Crystal; Space group; Case; experiment; Theory; E_vac − E_F [eV]
SnAgLi2 (111); F-43m; outermost layer a half-occupied layer of Li, subsurface Li and Sn; -; r²SCAN; 2.9
In4Mg7Ba3 (001); C2/m; outermost layer a half-occupied layer of Mg, subsurface Mg and Mg; -; r²SCAN; 3.2
IrCo2 (20-1); Cm; outermost layer 3 Co, subsurface CoIr2; -; r²SCAN; 4.7
In4AuPdSr2 (100); Amm2; outermost layer a half-occupied layer of SrAu, subsurface In; -; r²SCAN; 2.9
AlCo6Fe5 (011); Immm; outermost layer a half-occupied layer of Fe, subsurface Co, Fe and Co; -; r²SCAN; 4.0
BaGe4O9; P321; (10-11) surface, ending in half a plane of O over Ge; -; r²SCAN; 6.5
Nb5Si3 (pentaniobium trisilicide); I4/mcm; (001)-oriented surface, outermost layer 2 Nb, subsurface NbSi2; -; r²SCAN; 3.9
In4NiSr (010); Cmcm; outermost layer a half-occupied layer of In, subsurface In; -; r²SCAN; 4.0
Pt2YSi2 (100); P4/nmm; outermost layer Pt2YSi2, subsurface Pt2YSi2; -; r²SCAN; 4.3
Ga6Cr2Zr3 (011); Pmmn; outermost layer a half-occupied layer of Cr, subsurface Ga; -; r²SCAN; 4.3
RhPdCuS4 (110); Imma; outermost layer PdRhS4, subsurface Cu; -; r²SCAN; 5.6
Mo3B2; P4/mbm; (110) surface, ending in Mo over 2 Mo; -; r²SCAN; 4.8
Hg2Rb (001); Imma; outermost layer Rb, subsurface 2 Hg; -; r²SCAN; 2.1
AgIrY2C (100); P4/mmm; outermost layer YIrC, subsurface YAg; -; r²SCAN; 3.3
ScTiFe4; F-43m; (100) surface, ending in Sc over 2 Fe; -; r²SCAN; 3.2
AlTi3C (010); Cmcm; outermost layer 2 Ti, subsurface Ti; -; r²SCAN; 3.6
Sr2Nb5O9; P4/mmm; (101) surface, ending in SrNbO over NbO; -; r²SCAN; 2.8
PtZnSbO6 (0001); P-31c; outermost layer a half-occupied layer of Zn, subsurface 3 O; -; r²SCAN; 7.5
Sn3Eu (100); Pm-3m; outermost layer EuSn, subsurface 2 Sn; -; r²SCAN; 2.8
GaPdRuSc (100); F-43m; outermost layer a half-occupied layer of RuPd, subsurface ScGa; -; r²SCAN; 3.7
MgZr2; R-3m; (10-11) surface, ending in Zr over Mg; -; r²SCAN; 3.8
CrMnCuO4 (011); Imma; outermost layer a half-occupied layer of Mn, subsurface Cu; -; r²SCAN; 3.8
Ru2Y2Si2C (100); C2/m; outermost layer Y, subsurface Si; -; r²SCAN; 2.7
W3B2 (100); P4/mbm; outermost layer W, subsurface B; -; r²SCAN; 4.7
Al8Cr4La (101); I4/mmm; outermost layer Al, subsurface Al and Cr2Al2; -; r²SCAN; 4.4
ZnRh2YCa (001); Imm2; outermost layer Ca, subsurface Rh2Zn; -; r²SCAN; 2.2
Sr6Li23 (111); Fm-3m; outermost layer 3 Sr, subsurface 3 Li; -; r²SCAN; 2.7
hexagonal antiperovskite Ba3LiN (10-10); -; outermost layer Li, subsurface Ba; -; r²SCAN+rVV10; 2.8
BaAg2BiP; P4/nmm; (112) surface, ending in P over Ag; -; r²SCAN+rVV10; 3.8
omega-zirconium (0001); P6/mmm; outermost layer Zr, subsurface 2 Zr; Zr (P63/mmc): work function 4.05 eV (thermionic); r²SCAN; 3.2
Al2ZnPt2 (10-10); P-3m1; outermost layer Zn, subsurface PtAl; -; r²SCAN; 4.0
Mg24Er5 (100); I-43m; outermost layer 2 Mg, subsurface 4 Mg; -; r²SCAN; 3.4